Simulation summary

PBE run on cubic Ta2VOs [Fm-3m, No. 225] finished: D(E) averaged from about 0.4 eV below to about 0.4 eV above EF = 0.670 states/eV per atom
PBE run on monoclinic FeNiSi2 [P21, No. 4] finished: lattice parameter a = 4.464 Å, length of lattice vector b = 4.487 Å, c = 4.472 Å, D_calc = 6.329 g/cm3, mean nearest-neighbour distance = 2.320 Å, lattice angle β of the conventional cell = 90.54 °